Computed values

ωB97M-V//r2SCAN+rVV10 predicts that the reaction Cl* + Hf(MeCp)2Me(OMe) → OMe* + Hf(MeCp)2MeCl (Hf(MeCp)2Me(OMe) = methoxo(methyl)bis(methylcyclopentadienyl)hafnium) on Cl-terminated α-cristobalite SiO2(101) (4.9 Cl/nm²) (1.63 nm² cell) (remark: r2SCAN+rVV10 missed its lab check on barriers; a higher saddle may lie on the way; an unconfirmed saddle) has a transition-state energy relative to the adsorbed state of 0.76 eV and a transition-state energy relative to the separated reactants of 0.01 eV.

r2SCAN+rVV10 predicts that the reaction C8H17S* + H2O → OctSH + OH* at a full inhibitor layer of 1-octanethiol (bound by OctSH → C8H17S* + ½ H2; 6.1 per nm²) on bare Cu(111) surface (1.48 nm² cell) (remark: this method missed its lab check on layers' densities and losses) has an E(adsorbed products) − E(separated reactants) of 0.85 eV, a ΔEr for non-interacting reactants going to non-interacting products of 2.44 eV, an energy of the separated products relative to the separated reactants, with surface annealing of 2.23 eV and an E_des of the gaseous product of 1.59 eV.

transition-state theory on rev-vdW-DF2//r2SCAN+rVV10 gives the reaction MoO2Cl2 → MoO2Cl* + Cl* at a full inhibitor layer of butanethiol (bound by BuSH → C4H9S* + ½ H2; 7.0 per nm²) on bare Rh(111) (0.99 nm² cell, gas at 10 Pa) (remark: not checked against measurements; an inhibitor lifts off the surface, over an unknown barrier; an unconfirmed saddle; includes a rearrangement of the surface; its electronic state is in doubt; r2SCAN+rVV10's magnetism here may be an artefact; the inhibitors move aside, over an unknown barrier; with estimated vibrations) an Arrhenius activation energy of the reaction from the adsorbed state at 400 °C of 1.58 eV, a log k (base 10, k in s⁻¹) for the surface reaction from the adsorbed state at 400 °C of 0.7 and a log10 of the forward rate per site in s⁻¹ at 400 °C, ignoring the reverse reaction of -9.5.

transition-state theory on rev-vdW-DF2//r2SCAN+rVV10 predicts that MoCl5 adsorbed on a full inhibitor layer of acetic acid (bound by AcOH + OH* → C2H3O2* + H2O; 3.4 per nm²) on amorphous WO3, OH coverage 4.1 nm⁻² (native WOx model) (1.46 nm² cell) (remark: not checked against measurements; one patch of a glass that a learned potential made; with estimated vibrations) has an Arrhenius parameter Ea of molecular desorption at 400 °C of 0.85 eV, a 250 °C rate constant for desorption as the intact molecule, as log10(k/s⁻¹) of 10.0, a 400 °C rate constant for desorption as the intact molecule, as log10(k/s⁻¹) of 11.9 and a 550 °C rate constant for desorption as the intact molecule, as log10(k/s⁻¹) of 13.0.

r2SCAN+rVV10 predicts that the reaction [C4H9S]* + MoO2Cl2 → Cl* + [C4H9S]MoO2Cl at a full inhibitor layer of butanethiol (bound by BuSH + OH* → C4H9S* + H2O; 3.8 per nm²) on OH-covered m-HfO2(-111) (terminal hydroxyls: 2.3 nm⁻², bridging hydroxyls: 2.3 nm⁻²) (1.31 nm² cell) (remark: not checked against measurements) has a ΔEr for non-interacting reactants going to non-interacting products of 0.38 eV.

r2SCAN+rVV10 predicts that MoCl5 adsorbed on a full inhibitor layer of benzaldehyde (bound by benzaldehyde → benzaldehyde*; 2.2 per nm²), less one molecule per cell, on clean TiN(100) surface (1.78 nm² cell) (remark: the inhibitors move aside, over an unknown barrier) has a shortest chlorine–titanium distance, from the molecule to the surface of 2.42 Å, a vertical distance of the precursor's Mo above the undisturbed layer's highest heavy atom of -1.5 Å and a net QTAIM (Bader) charge of the adsorbed species of -1.52 e.

transition-state theory on rev-vdW-DF2//r2SCAN+rVV10 predicts that the reaction HfCl4 → HfCl3* + Cl* at a full inhibitor layer of butylsilane (bound by SiH3(nBu) → SiC4H10* + H2; 6.3 per nm²) on bare Ru(0001) (1.57 nm² cell, gas at 10 Pa) (remark: not checked against measurements; from a constrained structure, not a true saddle; the final products' energy is unknown; the inhibitors move aside, over an unknown barrier; the reference layer relaxed to a lower form; with estimated vibrations) has a log10(r_net / s⁻¹) per site at 150 °C, competing reactions neglected of -56.1, a log10(r_net / s⁻¹) per site at 250 °C, competing reactions neglected of -45.5 and a log10(r_net / s⁻¹) per site at 350 °C, competing reactions neglected of -38.3.

rev-vdW-DF2//r2SCAN+rVV10 gives the reaction Ru(dmpd)2 → Ru(dmpd)* + dmpd* (Ru(dmpd)2 = bis(2,4-dimethylpentadienyl)ruthenium) on bare Pt(111) (1.07 nm² cell) (remark: r2SCAN+rVV10 missed its lab check on barriers; a higher saddle may lie on the way; an unconfirmed saddle; its electronic state is in doubt; the adsorbed molecule has a nearly broken bond) a transition-state energy relative to the adsorbed state of 1.63 eV.

rev-vdW-DF2//r2SCAN+rVV10 gives tetrakis(dimethylamido)hafnium adsorbed on a full inhibitor layer of phenol (bound by phenol → C6H5O* + ½ H2; 2.7 per nm²), less one molecule per cell, on bare W(110) surface (1.48 nm² cell) (remark: not checked against measurements; its electronic state is in doubt) an adsorption energy for molecular (undissociated) adsorption, negative if favourable of -0.87 eV.

transition-state theory on ωB97M-V//r2SCAN+rVV10 predicts that the reaction Hf(OiPr)4 → HfC12H28O4(H)* (in which the surface's Si-H bond parts, with what it took from the surface in brackets; Hf(OiPr)4 = tetraisopropoxohafnium) on Si(100)-2×1:H, with a single H on every dimer atom (2.36 nm² cell, gas at 10 Pa) (remark: r2SCAN+rVV10 missed its lab check on sticking probabilities; with estimated vibrations) has a log k (base 10, k in s⁻¹) for the surface reaction from the adsorbed state at 250 °C of 2.3.

transition-state theory on optB88-vdW//r2SCAN+rVV10 predicts that bis(ethylbenzene)molybdenum adsorbed on a-MoO3 with 4.1 OH/nm² (Mo native oxide model) (1.46 nm² cell) (remark: not checked against measurements; one patch of a glass that a learned potential made) has an Arrhenius parameter Ea of molecular desorption at 250 °C of 2.60 eV, a 150 °C rate constant for desorption as the intact molecule, as log10(k/s⁻¹) of -12.1, a 250 °C rate constant for desorption as the intact molecule, as log10(k/s⁻¹) of -6.2, a 350 °C rate constant for desorption as the intact molecule, as log10(k/s⁻¹) of -2.2 and a 450 °C rate constant for desorption as the intact molecule, as log10(k/s⁻¹) of 0.7.

rev-vdW-DF2//r2SCAN+rVV10 gives MoO2Cl2 adsorbed on a full inhibitor layer of (dimethylamino)dimethyl(octyl)silane (bound by SiMe2(nOct)(NMe2) → SiC12H28N* + ½ H2; 2.6 per nm²) on bare Mo(110) surface (1.54 nm² cell) (remark: not checked against measurements; the adsorbed precursor is ionized, so this holds only at about one per cell) an adsorption energy for molecular (undissociated) adsorption, negative if favourable of -1.14 eV.

optB88-vdW//r2SCAN+rVV10 gives the reaction Ru(EtCp)2 → Ru(EtCp)* + EtCp* (opening one of the surface's Si-N bonds; Ru(EtCp)2 = bis(ethylcyclopentadienyl)ruthenium) on amorphous Si3N4 bearing 4.3 fluorine atoms and 4.3 NH groups per square nanometer (1.16 nm² cell) (remark: not checked against measurements; its edge-sharing tetrahedra may be unusually reactive; one patch of a glass that a learned potential made; the slab has a lower form) an E(adsorbed products) − E(separated reactants) of 1.40 eV.

r2SCAN+rVV10 predicts that the reaction C4H10O3P* → C4H10O2P* + O* at a full inhibitor layer of butylphosphonic acid (bound by BuPO3H2 → PC4H10O3* + ½ H2; 5.4 per nm²) on bare Co(0001) surface (1.47 nm² cell) (remark: this method missed its lab check on layers' densities and losses) has a barrier height of 1.66 eV.

rev-vdW-DF2//r2SCAN+rVV10 gives SiHCl3 adsorbed on Ge(100)-(2×1), with one H on each dimer atom (1.28 nm² cell) (remark: not checked against measurements) an adsorption energy for molecular (undissociated) adsorption, negative if favourable of -0.27 eV.

transition-state theory on r2SCAN+rVV10 predicts that the reaction Ru(EtCp)2 → Ru(EtCp)* + EtCp* (Ru(EtCp)2 = bis(ethylcyclopentadienyl)ruthenium) at a full inhibitor layer of aniline (bound by aniline → C6H6N* + H*; 2.7 per nm²), less one molecule per cell, on bare NiSi(010), in the setting Pnma, whose b is the shortest axis (1.13 nm² cell, gas at 10 Pa) (remark: not checked against measurements; from a constrained structure, not a true saddle; the slab has a lower form; with estimated vibrations) has a log10 of the back-reaction rate constant in s⁻¹ at 250 °C of -2.7 and a decadic logarithm of the reaction probability per incident molecule at 250 °C of -4.2.

transition-state theory on rev-vdW-DF2//r2SCAN+rVV10 gives the reaction Ru(tmm)(CO)3 → Ru(tmm)(CO)2* + CO (Ru(tmm)(CO)3 = tricarbonyl(trimethylenemethane)ruthenium) on bare amorphous Al2O3 (1.11 nm² cell, gas at 10 Pa) (remark: this method missed its lab check on sticking probabilities; one patch of a glass that a learned potential made; the adsorbed molecule has a nearly broken bond) a log10(r_net / s⁻¹) per site at 150 °C, competing reactions neglected of -2.5, a log10(r_net / s⁻¹) per site at 250 °C, competing reactions neglected of -1.9, a log10(r_net / s⁻¹) per site at 350 °C, competing reactions neglected of -1.5 and a log10(r_net / s⁻¹) per site at 450 °C, competing reactions neglected of -1.2.

HSE06-D3(BJ)//r2SCAN+rVV10 gives MoO2Cl2 adsorbed on a full inhibitor layer of butanethiol (bound by BuSH + OH* → C4H9S* + H2O; 5.7 per nm²), less one molecule per cell, on wurtzite-structure (B4) CoO(0001) with 5.7 bridging OH per nm², standing in for the native oxide of cobalt (1.40 nm² cell) (remark: not checked against measurements; it binds more strongly between the inhibitors) an adsorption energy for molecular (undissociated) adsorption, negative if favourable of -0.44 eV.

r2SCAN+rVV10 predicts that the reaction Hf(NEtMe)4 → C12H31HfN4* + H* (by C-H scission, with the H going to the surface's N; Hf(NEtMe)4 = tetrakis(ethylmethylamido)hafnium) on distorted cubic TaN(100), bare (1.54 nm² cell) (remark: a structure isn't fully relaxed; the ideal slab's distortion is peculiar to this cell) has a dTS(H–N) of the bond formed in the reaction of 1.34 Å, a dTS(C–H) of the bond cleaved in the reaction of 1.45 Å and a TS imaginary frequency (lower bound) of 1509 cm-1.

transition-state theory on r2SCAN+rVV10 gives the reaction MoH(C5H5)2* + H2 → MoH2(C5H5)2* + H* (with that H on an atom that held the fragment, and then MoC10H12 leaves to the gas) on product state of O-H* + MoCp2H2 → O-MoH(C5H5)2* + H2 on a-Ta2O5 at 4.7 OH nm⁻² (1.27 nm² cell, gas at 10 Pa) (remark: not checked against measurements; a lower path may exist; one patch of a glass that a learned potential made; the precursor's own reaction is doubtful; the slab has a lower form) an Arrhenius activation energy of the reaction from the adsorbed state at 250 °C of 1.17 eV, a log10 of the prefactor of the reaction from the adsorbed state in s⁻¹ at 250 °C of 11.6, a log k (base 10, k in s⁻¹) for the surface reaction from the adsorbed state at 250 °C of 0.3, a log10 of the back-reaction rate constant in s⁻¹ at 250 °C of 1.7 and a decadic logarithm of the reaction probability per incident molecule at 250 °C of -12.7.

rev-vdW-DF2//r2SCAN+rVV10 gives the reaction Ru(dmbd)(CO)3 → Ru(dmbd)(CO)2* + CO (Ru(dmbd)(CO)3 = tricarbonyl(2,3-dimethylbutadiene)ruthenium) on hydroxyl-covered hexagonal La2O3(0001) (OH coverage 10.0 nm⁻²) (1.20 nm² cell) (remark: not checked against measurements; the slab has a lower form; the surface has many forms, and lower ones may exist) an E(adsorbed products) − E(separated reactants) of 0.10 eV, a ΔEr for non-interacting reactants going to non-interacting products of 0.31 eV and an E_des of the gaseous product of 0.21 eV.

transition-state theory on optB88-vdW//r2SCAN+rVV10 gives Si3H8 adsorbed on clean (100) surface of Si0.5Ge0.5 with p(2×2) ordering of buckled dimers (1.22 nm² cell) (remark: not checked against measurements; one random arrangement of the alloy) an Arrhenius parameter Ea of molecular desorption at 250 °C of 0.76 eV, a 150 °C rate constant for desorption as the intact molecule, as log10(k/s⁻¹) of 8.0, a 250 °C rate constant for desorption as the intact molecule, as log10(k/s⁻¹) of 9.7, a 350 °C rate constant for desorption as the intact molecule, as log10(k/s⁻¹) of 10.9 and a 450 °C rate constant for desorption as the intact molecule, as log10(k/s⁻¹) of 11.7.